First-principles data

low-density a-InGaZnO4 model with ρ = 5.24 g·cm⁻³, In atom (neighbours O at 2.08, 2.12, 2.12, 2.16 and 2.28 Å; nearest metal In at 3.15 Å; 4.24 Å from the defect) at an O vacancy (charge +1; the missing O was bonded to 2 Ga and 1 Zn; nearest metals Ga at 1.8 Å, Ga at 1.8 Å, Zn at 2.2 Å, Ga at 3.2 Å and In at 3.4 Å) by HSE06 on r2SCAN geometries (remark: not checked against measurements; a learned potential made the glass; this method's Ga and In couplings were 30 to 70% too small in two measured radicals; the isotropic part lacks core polarization; this form is never the stable one in HSE06) → isotropic ¹¹⁵In hyperfine coupling 87.0 MHz, principal ¹¹⁵In hyperfine value (smallest in size) 83.0 MHz, principal ¹¹⁵In hyperfine value (middle in size) 83.0 MHz, principal ¹¹⁵In hyperfine value (largest in size) 94.0 MHz
a-InGaZnO (In:Ga:Zn = 5:1:3), In atom (neighbours O at 2.06, 2.13 and 2.17 Å; nearest metal Zn at 2.71 Å; 2.14 Å from the defect) with the most spin in its sphere at an O vacancy holding one H (charge 0; as H on metal; the missing O was bonded to 2 In, 1 Ga and 1 Zn; nearest metals Ga at 2.0 Å, In at 2.1 Å, In at 2.2 Å, Zn at 2.4 Å and In at 3.4 Å) by HSE06 on r2SCAN geometries (remark: not checked against measurements; a learned potential made the glass; this method's Ga and In couplings were 30 to 70% too small in two measured radicals; the isotropic part lacks core polarization; this form is never the stable one in HSE06) → isotropic ¹¹⁵In hyperfine coupling 5499 MHz, principal ¹¹⁵In hyperfine value (smallest in size) 5388 MHz, principal ¹¹⁵In hyperfine value (middle in size) 5390 MHz, principal ¹¹⁵In hyperfine value (largest in size) 5720 MHz
a-InGaZnO (In:Ga:Zn = 3:1:1), In atom (neighbours O at 2.11, 2.13, 2.15 and 2.21 Å; nearest metal Zn at 2.98 Å; 2.12 Å from the defect) at an O vacancy (charge +1; the missing O was bonded to 3 In; nearest metals In at 1.9 Å, In at 2.1 Å, In at 2.7 Å, Zn at 3.2 Å and In at 3.6 Å) by LAK on r2SCAN geometries (remark: not checked against measurements; a learned potential made the glass; the isotropic part lacks core polarization; this form is never the stable one in HSE06) → isotropic ¹¹⁵In hyperfine coupling 1522 MHz, principal ¹¹⁵In hyperfine value (smallest in size) 1443 MHz, principal ¹¹⁵In hyperfine value (middle in size) 1444 MHz, principal ¹¹⁵In hyperfine value (largest in size) 1678 MHz
a-InGaZnO (In:Ga:Zn = 5:1:6), In atom (neighbours O at 2.10, 2.11, 2.18, 2.19 and 2.26 Å; nearest metal Ga at 3.17 Å; 5.65 Å from the defect) at an O vacancy (charge +1; the missing O was bonded to 1 In and 3 Zn; nearest metals In at 2.0 Å, Zn at 2.4 Å, Zn at 2.5 Å, Zn at 2.7 Å and Zn at 3.7 Å) by LAK on r2SCAN geometries (remark: not checked against measurements; a learned potential made the glass; the isotropic part lacks core polarization; this form is never the stable one in HSE06) → isotropic ¹¹⁵In hyperfine coupling 93.0 MHz, principal ¹¹⁵In hyperfine value (smallest in size) 89.0 MHz, principal ¹¹⁵In hyperfine value (middle in size) 90.0 MHz, principal ¹¹⁵In hyperfine value (largest in size) 99.0 MHz
amorphous In-Ga oxide (In:Ga = 1:1), In atom (neighbours O at 2.08, 2.13, 2.13, 2.17 and 2.26 Å; nearest metal Ga at 3.02 Å; 2.52 Å from the defect) at an O vacancy (charge +1; the missing O was bonded to 3 In and 1 Ga; nearest metals In at 2.1 Å, In at 2.2 Å, In at 2.5 Å, Ga at 3.2 Å and Ga at 3.2 Å) by LAK on r2SCAN geometries (remark: not checked against measurements; a learned potential made the glass; the isotropic part lacks core polarization; this form is never the stable one in HSE06) → isotropic ¹¹⁵In hyperfine coupling 235 MHz, principal ¹¹⁵In hyperfine value (smallest in size) 223 MHz, principal ¹¹⁵In hyperfine value (middle in size) 225 MHz, principal ¹¹⁵In hyperfine value (largest in size) 257 MHz
a-InGaZnO (In:Ga:Zn = 3:1:2), In atom (neighbours O at 2.03, 2.08, 2.16, 2.19 and 2.21 Å; nearest metal Zn at 3.13 Å; 2.21 Å from the defect) at an O vacancy (charge +1; the missing O was bonded to 2 In, 1 Ga and 1 Zn; nearest metals Ga at 1.8 Å, In at 2.2 Å, In at 2.6 Å, Zn at 2.7 Å and Ga at 3.7 Å) by HSE06 on r2SCAN geometries (remark: not checked against measurements; a learned potential made the glass; it may ionize in a larger cell; this method's Ga and In couplings were 30 to 70% too small in two measured radicals; the isotropic part lacks core polarization; this form is never the stable one in HSE06) → isotropic ¹¹⁵In hyperfine coupling 107 MHz, principal ¹¹⁵In hyperfine value (smallest in size) 97.0 MHz, principal ¹¹⁵In hyperfine value (middle in size) 98.0 MHz, principal ¹¹⁵In hyperfine value (largest in size) 124 MHz
a-InGaZnO (In:Ga:Zn = 2:1:2), In atom (neighbours O at 2.16, 2.16, 2.16 and 2.19 Å; H at 1.96 and 2.18 Å; nearest metal Zn at 3.04 Å; 1.96 Å from the defect) at an O vacancy holding two H (charge +1; as two H on metals; the missing O was bonded to 3 In and 1 Zn; nearest metals In at 2.0 Å, Zn at 2.1 Å, In at 2.3 Å, In at 2.5 Å and Zn at 3.6 Å) by HSE06 on r2SCAN geometries (remark: a learned potential made the glass; the structure isn't a minimum in HSE06; this method's Ga and In couplings were 30 to 70% too small in two measured radicals; the isotropic part lacks core polarization; this form is never the stable one in HSE06) → isotropic ¹¹⁵In hyperfine coupling -261 MHz, principal ¹¹⁵In hyperfine value (smallest in size) -245 MHz, principal ¹¹⁵In hyperfine value (middle in size) -268 MHz, principal ¹¹⁵In hyperfine value (largest in size) -270 MHz
amorphous In-Ga-Zn oxide (In:Ga:Zn = 1:1:4), In atom (neighbours O at 2.16, 2.16, 2.20, 2.22, 2.23 and 2.31 Å; nearest metal Zn at 3.05 Å; 5.56 Å from the defect) at an O vacancy (charge +1; the missing O was bonded to 4 Zn; nearest metals Zn at 2.0 Å, Zn at 2.1 Å, Zn at 2.2 Å, Zn at 3.2 Å and Zn at 3.3 Å) by HSE06 on r2SCAN geometries (remark: not checked against measurements; a learned potential made the glass; this method's Ga and In couplings were 30 to 70% too small in two measured radicals; the isotropic part lacks core polarization; this form is never the stable one in HSE06) → isotropic ¹¹⁵In hyperfine coupling 75.5 MHz, principal ¹¹⁵In hyperfine value (smallest in size) 73.5 MHz, principal ¹¹⁵In hyperfine value (middle in size) 73.7 MHz, principal ¹¹⁵In hyperfine value (largest in size) 79.2 MHz
amorphous In-Ga-Zn oxide (In:Ga:Zn = 1:3:2), In atom (neighbours O at 2.04, 2.09, 2.10, 2.19 and 2.28 Å; nearest metal Ga at 3.10 Å; 5.02 Å from the defect) at an O vacancy holding one H (charge 0; as H on metal; the missing O was bonded to 3 Ga; nearest metals Ga at 1.8 Å, Ga at 1.8 Å, Ga at 2.0 Å, Ga at 3.5 Å and Zn at 3.5 Å) by HSE06 on r2SCAN geometries (remark: not checked against measurements; a learned potential made the glass; it may ionize in a larger cell; this method's Ga and In couplings were 30 to 70% too small in two measured radicals; the isotropic part lacks core polarization; this form is never the stable one in HSE06) → isotropic ¹¹⁵In hyperfine coupling 180 MHz, principal ¹¹⁵In hyperfine value (smallest in size) 176 MHz, principal ¹¹⁵In hyperfine value (middle in size) 177 MHz, principal ¹¹⁵In hyperfine value (largest in size) 187 MHz